DFT results

Within r2SCAN+rVV10, chalcopyrite AgAlS2 (space group I-42d, #122) is found to have a shear modulus of 19 GPa and a Young's modulus of 52 GPa.
Ge2Si (space group Pmma) was studied in r2SCAN, where its shear modulus equals 60 GPa and its Young's modulus equals 144 GPa.